SrMg2N2 [P-3m1, no. 164] / diffusion Monte Carlo on cohesion (with LDA's fixed nodes) / cohesive energy by diffusion Monte Carlo: 3.76 eV per atom
TaS2Cl2 [C2/m] / diffusion Monte Carlo on cohesion (with LDA's fixed nodes) / cohesive energy by diffusion Monte Carlo: 4.40 eV per atom
ClF3 [Pnma] / diffusion Monte Carlo on cohesion (with LDA's fixed nodes) / cohesive energy by diffusion Monte Carlo: 1.40 eV per atom
CaSeO4 [I41/a, no. 88] / diffusion Monte Carlo on cohesion (with LDA's fixed nodes) / cohesive energy by diffusion Monte Carlo: 4.42 eV per atom
rock-salt NaF [Fm-3m, no. 225] / diffusion Monte Carlo on cohesion (with LDA's fixed nodes) / cohesive energy by diffusion Monte Carlo: 3.98 eV per atom; vs measured: cohesive energy 3.92 eV per atom (NaCl structure)
B6P [R-3m, no. 166] / diffusion Monte Carlo on cohesion (with LDA's fixed nodes) / cohesive energy by diffusion Monte Carlo: 5.96 eV per atom
cubic Cs3Sb [Fm-3m] / diffusion Monte Carlo on cohesion (with LDA's fixed nodes) / cohesive energy by diffusion Monte Carlo: 1.73 eV per atom
BeB2 [F-43m] / diffusion Monte Carlo on cohesion (with LDA's fixed nodes) / cohesive energy by diffusion Monte Carlo: 5.09 eV per atom
beta-Be3N2 / diffusion Monte Carlo on cohesion (with LDA's fixed nodes) / cohesive energy by diffusion Monte Carlo: 5.17 eV per atom
MgBe4CN2 [R-3m, no. 166] / diffusion Monte Carlo on cohesion (with LDA's fixed nodes) / cohesive energy by diffusion Monte Carlo: 4.90 eV per atom
Mg3(BO3)(OH)3 [P63/m] / diffusion Monte Carlo on cohesion (with LDA's fixed nodes) / cohesive energy by diffusion Monte Carlo: 4.94 eV per atom
RbSb2O5F [I41md, no. 109] / diffusion Monte Carlo on cohesion (with LDA's fixed nodes) / cohesive energy by diffusion Monte Carlo: 4.25 eV per atom
ICl3 [P-1] / diffusion Monte Carlo on cohesion (with LDA's fixed nodes) / cohesive energy by diffusion Monte Carlo: 1.50 eV per atom
antiperovskite Mg3SbN / diffusion Monte Carlo on cohesion (with LDA's fixed nodes) / cohesive energy by diffusion Monte Carlo: 3.12 eV per atom
antiperovskite Ca3SbN / diffusion Monte Carlo on cohesion (with LDA's fixed nodes) / cohesive energy by diffusion Monte Carlo: 3.80 eV per atom
LaHTe [P-6m2, no. 187] / diffusion Monte Carlo on cohesion (with LDA's fixed nodes) / cohesive energy by diffusion Monte Carlo: 4.57 eV per atom